First-principles data

hybrid DFT (HSE06) run on Mg2HgZnS4 (Cm), +1.5% biaxial strain in the (010) plane finished: calculated minimum direct energy gap = 2.297 eV, median energy of optical excitations = 7.390 eV, strain energy = 3.255 meV atom⁻¹, avg. in-plane stress (+ = tension) = 1.592 GPa
PET-MAD-S 1.6 (machine-learned potential) run on TiNi6Ga (P4/mmm, #123) finished: volume = 11 Å3/atom
DFT (PBEsol) run on silver orthothiophosphate (Ag3PS4) (I-42m, #121), biaxial ε_∥ = -1%, (001) plane finished: strain energy = 0.719 meV atom⁻¹, avg. in-plane stress (+ = tension) = -0.530 GPa
DFT (r2SCAN) run on Mn3C4 (Immm), on the lattice of Mn3B4 finished: density of electronic states g(E) within roughly 0.2 eV on either side of the Fermi level = 0.522 states/eV per atom, spin polarisation near the Fermi level = -1.15 %, maximum local spin moment = 3.174 μ_B
DFT (PBEsol) run on copper germanium telluride (Cu2GeTe3) (Immm, #71) finished: formation energy per atom = 0.0 eV/atom; vs experiment: Cu2GeTe3 (phase not stated): formation enthalpy -92 kJ/mol, or -0.159 eV/atom (298 K, EMF)
PET-MAD-S 1.6 (machine-learned potential) run on In3BP4 (Imm2, #44), biaxial ε_∥ = -1.2%, (001) plane finished: strain energy = 1.419 meV atom⁻¹, avg. in-plane stress (+ = tension) = -0.859 GPa
rev-vdW-DF2 run on HP1-silicon(IV) sulfide (P21/c, #14), [001] axis strained uniaxially by -1.2% finished: directionally averaged hole effective mass (harmonic mean) = 1.331 m0, strain energy = 0.547 meV atom⁻¹, axial stress under uniaxial loading (tensile positive) = -0.608 GPa
LDA (VWN) run on CaMn2Sb2 (P-3m1, #164), biaxial ε_∥ = +1%, (0001) plane (remark: not the ground state) finished: net magnetic moment μ = 1.1 Bohr magnetons per atom
DFT (LDA) run on Nb5Ga2C3 (R-3m) (remark: doubtful: it includes the strain energy of another functional's geometry) finished: formation energy per atom = -0.6 eV/atom
rVV10 run on C14H24N2NiO15P4 (C2/c, #15), under biaxial strain of +2% in the (001) plane, other dimensions fixed finished: net magnetic moment μ = 0.0 Bohr magnetons per atom
DFT (r2SCAN) run on AgNi8In3 (R3m, #160), pressure: 10 GPa finished: relative change in volume ΔV/V_0 = -5.309 %
rVV10 run on W2NbS5Te (P3m1) finished: formation energy per atom = -0.8 eV/atom
DFT (PBEsol) run on HfZrTi2Cr2Ru2 (P-4m2, #115) finished: B_0 = 172 GPa
HSE06+D3(BJ) run on C14H4Br6N4 (P-1, #2) finished: calculated bandgap = 3.0 eV
r²SCAN+rVV10 run on 9R-zinc monosulfide (R3m, #160) finished: CBM effective mass = 0.19 m0; vs experiment: ZnS (phase not stated): electron mass 0.28 m_e (at Γ)
hybrid DFT (HSE06) run on Hf4CB (I41md, #109) (remark: doubtful: it includes the strain energy of another functional's geometry) finished: formation energy per atom = -0.5 eV/atom
PET-OMAD-S (machine-learned potential) run on Ga3In3As4Sb2 (P3m1) finished: shear modulus (VRH average) = 18.27 GPa, Hill Young's modulus E_H = 48.90 GPa, C11 = 79.19 GPa, C12 = 33.19 GPa, C13 = 32.11 GPa, C33 = 103.4 GPa
MACE-MPA-0 (machine-learned potential) run on Cr4Al3 (I4/mmm), +0.8% biaxial strain in the (001) plane finished: strain energy = 1.301 meV atom⁻¹, avg. in-plane stress (+ = tension) = 2.009 GPa
DFT (r2SCAN) run on Hf5RhIr4 (P4/mmm) finished: formation energy per atom = -1.0 eV/atom
PET-OMat-S (machine-learned potential) run on Y8P4TeSe3 (Imm2, #44), pressure: 0.5 GPa finished: volume = 24 Å3/atom
PBEsol+DMFT run on Ti2ReSSe5 (Cm, #8) finished: largest long-lived d-shell local moment in the paramagnetic state = 0.177 μ_B, largest instantaneous d-shell magnetic moment = 1.536 μ_B, quasiparticle mass enhancement = 1.087
hybrid DFT (HSE06) run on SnMoSe4 (I41md, #109) (remark: doubtful: it includes the strain energy of another functional's geometry) finished: formation energy per atom = -0.2 eV/atom
DFT (r2SCAN) run on K2I3BrF2 (I4mm, #107) finished: C44 = -4.05 GPa
PET-OMat-S (machine-learned potential) run on HfPdFeGa (I-4m2) finished: formation energy per atom = -0.4 eV/atom
DFT (r2SCAN) run on MgNi2O4 (Cmcm, #63), constrained to the MgTi2O4 lattice finished: average nearest-neighbor distance ⟨d_NN⟩ = 1.995 Å, mean bond length between the Ni site and its 6 nearest neighbours = 2.009 Å
rSCAN run on CsNa2SbSe4 (I-42m, #121) finished: CBM effective mass = 0.83 m0
PET-MAD-S 1.6 (machine-learned potential) run on BaSrGe2Se4 (P2/m, #10) finished: shear modulus (VRH average) = 30.48 GPa, Hill Young's modulus E_H = 75.96 GPa, Poisson's ratio (Hill) = 0.246, longitudinal sound velocity v_l (polycrystalline) = 4.227 km s⁻¹, transverse wave speed c_T in a polycrystalline solid = 2.453 km s⁻¹, Debye temperature from elastic constants = 266.5 K
DFT (PBEsol) run on diantimony tritelluride (Sb2Te3) (R-3c, #167) (remark: doubtful: the cell is unstable against strain in DFT) finished: C11 = 37.37 GPa, C12 = 37.40 GPa, C13 = 37.34 GPa, C33 = 54.75 GPa, C44 = -3.90 GPa
DFT (r2SCAN) run on Cu2MnHfS4 (Fmm2, #42) finished: B_0 = 75 GPa
PET-OMAD-S+D3(BJ) (machine-learned potential) run on In4Al3NAs6 (R3m, #160) finished: volume = 23 Å3/atom
hybrid DFT (HSE06) run on MgPd5Cd2 (I4/mmm) finished: C33 = 140.1 GPa, C44 = 81.03 GPa, Poisson's ratio (Hill) = 0.351, longitudinal sound velocity v_l (polycrystalline) = 4.245 km s⁻¹, transverse wave speed c_T in a polycrystalline solid = 2.033 km s⁻¹, Debye temperature from elastic constants = 269.0 K
SCAN run on ordered VSi0.5Ge0.5 (Fm-3m, #225), pressure: 12 GPa finished: density of electronic states g(E) within roughly 0.2 eV on either side of the Fermi level = 0.998 states/eV per atom, mean Fermi speed = 3.379 10⁵ m/s